r2SCAN+D3(BJ) gives tetragonal Ga$_{3}$SbS$_{4}$ in #139 (-4.5% equibiaxial strain in (001)) (remark: doubtful) a DOS within ~0.2 eV of E$_{F}$ of 0.305 states/eV per atom.

CHGNet 0.3.0 (machine-learned potential) gives cubic Ba$_{2}$RuTaO$_{6}$ in #225 (remark: without LO-TO splitting) a maximum zone-center phonon frequency (no LO-TO splitting) of 692 cm-1.

PBEsol gives cubic CdZnGa$_{4}$O$_{8}$ in #216 (+1.2% strain applied along the [110] axis) a volume of 11.0 Å³ per atom.

PBEsol predicts that Li2BiNbO6 in R3 has a volume of 11.0 Å³ per atom.